DFT results

r2SCAN on r2SCAN+rVV10 geometries run on hydroxylated m-HfO2(-111) slab with 2.3 singly coordinated and 2.3 bridge-bonded OH groups per nm² of surface, F atom (bonded to N; one of 3 alike) of intact adsorbed NF3, at a coverage of 0.76/nm² (remark: at best metastable, as a reacted form is lower) finished: Bader charge of F (ground state) = -0.28 e, range of the initial-state F 1s shifts over the like atoms (highest less lowest) = 0.09 eV